Computed values

Crystal & Symmetry & Case & Theory & Result \\
\hline
Al₄AsGaSb₄ & R3m & -1.5% (0001) biaxial strain & PBEsol & strain energy 4.685 meV/atom; ⟨σ∥⟩ (tension positive) -1.831 GPa \\
NiPd₄ & I4/mmm & uniaxially strained by -2% along [110] & MACE-MPA-0 (machine-learned potential) & strain energy 1.614 meV/atom; uniaxial stress (+ tensile, − compressive) -1.713 GPa \\
Au₂Br₄CsRb₅ & C2/m & -1.5% (001) biaxial strain & BEEF-vdW & strain energy 1.090 meV/atom; ⟨σ∥⟩ (tension positive) -0.229 GPa \\
alpha-beryllium monoxide & - & uniaxially strained by +2.4% along [11̄00] & r2SCAN & strain energy 4.724 meV/atom; uniaxial stress (+ tensile, − compressive) 9.570 GPa \\
SSe₂Y₂ & Immm & -3% (100) biaxial strain & WC & strain energy 21.91 meV/atom; ⟨σ∥⟩ (tension positive) -4.484 GPa \\
Li2MgHgF6 & R3 & +3% uniaxial strain along [0001] & MACE-MPA-0 (machine-learned potential) & strain energy 1.907 meV/atom; uniaxial stress (+ tensile, − compressive) 1.630 GPa \\
Zn4SSe2Te & I-42m & -2% uniaxial strain along [001] & LDA & strain energy 1.560 meV/atom; uniaxial stress (+ tensile, − compressive) -1.018 GPa \\
Ga₄HgP₄Te & R3m & -2.4% (0001) biaxial strain & PET-OMat-S (machine-learned potential) & strain energy 10.88 meV/atom; ⟨σ∥⟩ (tension positive) -3.196 GPa \\
Al₅N₆Sc & P3m1 & (0001) plane strained biaxially by +3%, remaining dimensions unchanged & PET-OMAD-S (machine-learned potential) & strain energy 26.17 meV/atom; ⟨σ∥⟩ (tension positive) 11.85 GPa \\
1:2 ordered perovskite barium calcium tantalate & - & strained +4.5% in shear between [11̄00] and [112̄0] & PBEsol & strain energy 7.376 meV/atom; shear stress 3.625 GPa \\
rock-salt zirconium(III) nitride & Fm3̄m & +0.8% (110) biaxial strain & PET-MAD-S 1.6 (machine-learned potential) & strain energy 2.014 meV/atom; ⟨σ∥⟩ (tension positive) 3.261 GPa \\
Al₂BiP & I4̄2d & +3% [001] uniaxial strain, lateral dimensions fixed & PET-OMat-S (machine-learned potential) & strain energy 6.213 meV/atom; uniaxial stress (+ tensile, − compressive) 2.504 GPa \\